| Compound | Case | Theory | Remark | Result |
|---|---|---|---|---|
| amorphous SiCN:H with a hydrogen content of 39 at.% (simulation cell Si36N22C28H54) | reaction Si-N + H2S → Si-SH + H-N of one molecule with one Si-N bond, at one 1.71 Å bond picked for a low transition state, with the attacked Si bonded to 4 N, and the leaving N to 1 H and 2 Si at angles of 112° and 127° to the bond, in the product | r2SCAN+rVV10 | the glass is a bond-switching model; the attacked bond doesn't fully break; the product is barely a minimum | Bader charge of the attacked Si 2.98 e; Bader charge of the leaving N -1.72 e; Bader charge of the molecule's S -0.56 e; Bader charge of the transferred H 0.45 e |
| hydrogenated amorphous silicon carbide (SiC:H) with 42% H (modelled as Si40C44H60) | reaction Si-Si + H2O → Si-OH + H-Si of one molecule with one Si-Si bond, at one 2.4 Å bond picked for a low transition state, with the attacked Si bonded to 3 C and 1 Si, and the leaving Si to 3 C and 1 Si at angles of 96°, 101° and 118° to the bond, before the molecule comes | r2SCAN+rVV10 | the glass is a bond-switching model | Bader charge of the attacked Si 2.12 e; Bader charge of the leaving Si 2.00 e |
| porous organosilicate glass (SiCOH) with two methyl groups to three Si (modelled as Si27C18O45H54) | reaction Si-O + HF → Si-F + H-O of one molecule with one Si-O bond, at one 1.62 Å bond picked as typical, with the attacked Si bonded to 3 O and 1 C, and the leaving O to 2 Si at an angle of 139° to the bond, with the molecule beside it, before it reacts | r2SCAN+rVV10 | the glass is a bond-switching model | Bader charge of the attacked Si 3.15 e; Bader charge of the leaving O -1.64 e; Bader charge of the molecule's F -0.80 e; Bader charge of the transferred H 0.76 e |
| amorphous SiO2 of ordinary density, built by bond switching | reaction Si-O + NH3 → Si-NH2 + H-O of one molecule with one Si-O bond, at one 1.64 Å bond picked for a low product, with the attacked Si bonded to 4 O, and the leaving O to 2 Si at an angle of 143° to the bond, at the transition state | r2SCAN+rVV10 | the glass is a bond-switching model | Bader charge of the attacked Si 3.20 e; Bader charge of the leaving O -1.56 e; Bader charge of the molecule's N -1.51 e; Bader charge of the transferred H 0.56 e |
| SiOCN glass (H atomic fraction 11%, model stoichiometry Si40O40N18C10H14) | reaction Si-O + H2 → Si-H + H-O of one molecule with one Si-O bond, at one 1.68 Å bond picked for a low transition state, with the attacked Si bonded to 2 O, 1 N and 1 C, and the leaving O to 2 Si at an angle of 153° to the bond, before the molecule comes | r2SCAN+rVV10 | the glass is a bond-switching model | Bader charge of the attacked Si 3.04 e; Bader charge of the leaving O -1.63 e |
| amorphous SiO2 network averaging 1/6 OH group per Si atom (model stoichiometry Si36O75H6) | reaction Si-O + H2O → Si-OH + H-O of one molecule with one Si-O bond, one 1.62 Å bond taken as typical, in a 131° Si–O–Si linkage with 4 O on the attacked Si and 2 Si on the leaving-group O, reactant state with the molecule nearby | r2SCAN+rVV10 | the glass is a bond-switching model | Bader charge of the attacked Si 3.27 e; Bader charge of the leaving O -1.62 e; Bader charge of the molecule's O -1.27 e; Bader charge of the transferred H 0.63 e |
| hydrogenated amorphous silicon nitride (SiN:H) with 20% H (modelled as Si44N62H26) | reaction Si-H + H2 → Si-H + H2 of one molecule with one Si-H bond, at one 1.47 Å bond picked as typical, with the attacked Si bonded to 1 H and 3 N, and the leaving H to 1 Si, with the molecule beside it, before it reacts | r2SCAN+rVV10 | the glass is a bond-switching model | Bader charge of the attacked Si 2.98 e; Bader charge of the leaving H -0.68 e; Bader charge of the molecule's attacking H -0.01 e; Bader charge of the transferred H 0.00 e |
| amorphous Si2N2O | reaction Si-N + HBr → Si-Br + H-N of one molecule with one Si-N bond, at one 1.73 Å bond picked for a low transition state, with the attacked Si bonded to 1 O and 3 N, and the leaving N to 3 Si at angles of 93° and 156° to the bond, before the molecule comes | r2SCAN+rVV10 | a learned potential made the glass | Bader charge of the attacked Si 3.10 e; Bader charge of the leaving N -2.31 e |